Compound	Symmetry	Case	Functional	Remark	Result
zirconium titanium niobium nitride ZrTiNbN$_{3}$	Imm2	+0.8% isotropic strain within the (001) plane	PBEsol	-	density of states N(E) averaged over approximately E$_{F}$ ± 0.2 eV 0.411 states/eV per atom
NbSSe	-	sheet	RPBE+SOC	-	density of states N(E) averaged over approximately E$_{F}$ ± 0.2 eV 0.926 states/eV per atom
ReSSe	P$\bar{6}$m2	-	PBE+D3(BJ)	-	density of states N(E) averaged over approximately E$_{F}$ ± 0.2 eV 0.870 states/eV per atom; G$_{VRH}$ 28.81 GPa; Young's modulus (Voigt–Reuss–Hill average) 68.86 GPa; elastic tensor component C$_{11}$ 80.09 GPa; elastic tensor component C$_{12}$ -0.45 GPa; elastic tensor component C$_{13}$ 27.54 GPa
manganese oxide Mn$_{6}$O	P$\bar{3}$1m	uniaxial strain ∥ [0001]: +1.5%	PBEsol	-	density of states N(E) averaged over approximately E$_{F}$ ± 0.2 eV 1.204 states/eV per atom; strain energy 2.215 meV/atom; σ (uniaxial, tension positive) 4.310 GPa
Li-In compound Li$_{3}$In$_{2}$	P$\bar{3}$m1	with the lattice vectors of Au$_{3}$In$_{2}$	PBE	doubtful	density of states N(E) averaged over approximately E$_{F}$ ± 0.2 eV 0.337 states/eV per atom
Ni3In2PBr	R3m	+2% biaxial strain in the (0001) plane	WC	-	density of states N(E) averaged over approximately E$_{F}$ ± 0.2 eV 0.451 states/eV per atom
ZrMo2Cr	P2/m	-	PBE	-	density of states N(E) averaged over approximately E$_{F}$ ± 0.2 eV 0.859 states/eV per atom; mean carrier speed at the Fermi energy 4.465 10⁵ m/s; G$_{VRH}$ 62.40 GPa; Young's modulus (Voigt–Reuss–Hill average) 169.0 GPa; Poisson's ratio (Hill) 0.354; polycrystalline P-wave velocity 5.671 km s⁻¹
gallium bismuthide	P4/mmm	with the lattice vectors of GaSb	PBEsol	-	density of states N(E) averaged over approximately E$_{F}$ ± 0.2 eV 0.445 states/eV per atom; mean carrier speed at the Fermi energy 11.10 10⁵ m/s
Mn-Fe-Ni compound MnFeNi$_{6}$	P4/mmm	-	optB86b-vdW	-	density of states N(E) averaged over approximately E$_{F}$ ± 0.2 eV 0.760 states/eV per atom; spin polarization near the Fermi level -36.27 %; maximum atom-resolved spin moment 3.231 μB
TiHfCN	R3m	uniaxial strain ∥ [11$\bar{2}$0]: -1%	rSCAN	-	density of states N(E) averaged over approximately E$_{F}$ ± 0.2 eV 0.297 states/eV per atom; mean carrier speed at the Fermi energy 6.742 10⁵ m/s
NiAs-type titanium arsenide	-	-	r2SCAN	-	density of states N(E) averaged over approximately E$_{F}$ ± 0.2 eV 0.775 states/eV per atom; mean carrier speed at the Fermi energy 2.778 10⁵ m/s
PtFeCo	I4mm	-	r2SCAN	-	density of states N(E) averaged over approximately E$_{F}$ ± 0.2 eV 0.593 states/eV per atom; mean carrier speed at the Fermi energy 4.465 10⁵ m/s; spin polarization near the Fermi level -54.78 %; maximum atom-resolved spin moment 3.108 μB
ordered Ta$_{1.5}$Nb$_{1.5}$Si	R32	-	LDA	-	density of states N(E) averaged over approximately E$_{F}$ ± 0.2 eV 1.155 states/eV per atom
zirconium silver carbide Zr$_{2}$AgC	P6$_{3}$/mmc	-	revTPSS	-	density of states N(E) averaged over approximately E$_{F}$ ± 0.2 eV 0.851 states/eV per atom
Si$_{5}$C$_{3}$Ge$_{2}$	I$\bar{4}$m2	-1.6% isotropic strain within the (001) plane	PBEsol	-	density of states N(E) averaged over approximately E$_{F}$ ± 0.2 eV 0.234 states/eV per atom; average in-plane stress (tensile positive) -3.431 GPa
NiSnC	F-43m	-	BLYP	-	density of states N(E) averaged over approximately E$_{F}$ ± 0.2 eV 0.525 states/eV per atom; mean carrier speed at the Fermi energy 5.236 10⁵ m/s
HgGaSSe	-	two-dimensional crystal	LDA	-	density of states N(E) averaged over approximately E$_{F}$ ± 0.2 eV 0.335 states/eV per atom
PbZn4Se5	I4/mmm	-	PBE	doubtful	density of states N(E) averaged over approximately E$_{F}$ ± 0.2 eV 0.172 states/eV per atom
ScTaZnAs	Pmmn	-	PBEsol	-	density of states N(E) averaged over approximately E$_{F}$ ± 0.2 eV 0.440 states/eV per atom
Zr-V-W compound ZrVW	Imma	-1.5% isotropic strain within the (001) plane	PBE	-	density of states N(E) averaged over approximately E$_{F}$ ± 0.2 eV 1.152 states/eV per atom; strain energy 5.366 meV/atom; average in-plane stress (tensile positive) -3.380 GPa
tin cadmium selenide SnCdSe$_{2}$	P4/mmm	uniaxial strain ∥ [001]: -1.2%	r2SCAN	-	density of states N(E) averaged over approximately E$_{F}$ ± 0.2 eV 0.166 states/eV per atom; strain energy 1.468 meV/atom; σ (uniaxial, tension positive) -1.489 GPa
strontium aluminum silicide SrAl$_{2}$Si$_{2}$	P$\bar{3}$m1	-	rev-vdW-DF2	-	density of states N(E) averaged over approximately E$_{F}$ ± 0.2 eV 0.133 states/eV per atom
NbReS4	P-6m2	at 6 GPa	r2SCAN+rVV10	-	density of states N(E) averaged over approximately E$_{F}$ ± 0.2 eV 0.698 states/eV per atom
Cd$_{3}$SeTe$_{2}$	P$\bar{3}$m1	-	LDA	-	density of states N(E) averaged over approximately E$_{F}$ ± 0.2 eV 0.364 states/eV per atom